DFT results

- Mo_n cluster (n = 6) adsorbed on a 1T-phase PtSe2 monolayer, lowest-energy structure found, unreacted with the surface: PBEsol (remark: the same calculation in r2SCAN+rVV10 missed its lab check; a larger cell may hold a lower, longer shape; rests on an intact structure that is metastable against reacting with the surface; the program warned about an electronic state; a cluster reacted with the surface in this method; the flat form isn't level) binding energy per atom relative to isolated adatoms (positive = bound) 2.26 eV, binding energy of one atom to the rest of the adsorbed cluster, relative to an isolated adatom (positive if bound) 3.92 eV
- supported Rh_2 cluster on bare TaC(100), lowest-energy structure found, unreacted with the surface: r2SCAN+rVV10 (remark: this method missed its lab check) binding energy per atom relative to isolated adatoms (positive = bound) 0.31 eV, binding energy of one atom to the rest of the adsorbed cluster, relative to an isolated adatom (positive if bound) 0.63 eV, formation energy per atom relative to the bulk metal 0.75 eV, binding energy per atom relative to free atoms (positive = bound) 5.04 eV